DFT results

compound & space group & system & method & refractive index at 589 nm (for photon energies below the direct gap) & refractive-index anisotropy Δn at 589 nm (when below the direct energy gap) \\
\hline
monoclinic Cs$_{3}$H$_{3}$S$_{2}$ & No. 12 & gap: HSE06, wavelength: 589, thickness: 500 & r²SCAN+rVV10 with independent particles and HSE06's gap, at 589 nm & 1.88 & 0.114 \\
monoclinic WBaO$_{2}$F$_{4}$ & No. 8 & gap: HSE06, wavelength: 589, thickness: 500 & r²SCAN with independent particles and HSE06's gap, at 589 nm & 1.74 & 0.209 \\
monoclinic Sn$_{2}$Cs$_{2}$BrCl$_{5}$ & No. 14 & gap: HSE06, wavelength: 589, thickness: 500 & r²SCAN+rVV10 with independent particles and HSE06's gap, at 589 nm & 2.02 & 0.282 \\
rhombohedral BaBC$_{3}$N$_{3}$ & No. 167 & gap: HSE06, wavelength: 589, thickness: 500 & r²SCAN with independent particles and HSE06's gap, at 589 nm & 2.21 & 0.514 \\